RPBE//r2SCAN+rVV10 gives the reaction O-H* + SnBr4 → O-SnBr3* + HBr (first ligand exchange) on a-InGaZnO₄ slab with a surface OH concentration of 6.9 per nm² (A_cell = 1.16 nm²) (remark: not checked against measurements; one patch of a glass that a learned potential made; other bonds change too) a reaction energy (from the separated reactants to the separated products) of 0.75 eV, a reaction energy (from the separated reactants to the adsorbed products, before desorption) of 0.75 eV and a desorption energy of the gaseous product of -0.01 eV.